At the DFT-r2SCAN level, the (112) surface of Hf2Zn2GeSi (space group Pmn21) shows a surface energy γ of 1.4 J/m2.